With r²SCAN, we obtain for tetragonal SrNi₂Zn₂ [I4/mmm, No. 139] a ρ of 6.37 g/cm³, a cohesive energy per atom of 2.94 eV atom⁻¹ and a N(E_F) of 0.44 per eV per atom.

Calculations on rhombohedral BaSrPBr [R3m, No. 160] with a fit to the RPA's screening (on r2SCAN's bands) yield an inverse range of the dielectric screening of 1.16 Å⁻¹.

Calculations on cubic LiMgAs [F4̄3m, No. 216] with HSE yield a computed minimum direct energy gap of 2.49 eV.

With r2SCAN0, we obtain for rhombohedral SiO₂ [R32, No. 155] a total magnetic moment per atom of 0.0 μB per atom.